## diffusion of the interstitial C along the coincidence interface of tetragonal WSi2(110) with Si-terminated 3C-SiC(111), domain-matched at 4:9 surface unit cells, 0.2° twist, SiC carrying strains of -1.7% and -2.5%
RPBE results
remark: the same calculation in r2SCAN missed its lab check; an idealized interface
E_seg relative to the same defect in bulk WSi2 (negative = bound): -3.93 eV

## diffusion of the pair of substitutional S and a vacancy on Si sites along the (211) twin boundary in C11b WSi2
RPBE results
remark: not checked against measurements
E_seg relative to the same defect in bulk WSi2 (negative = bound): -1.25 eV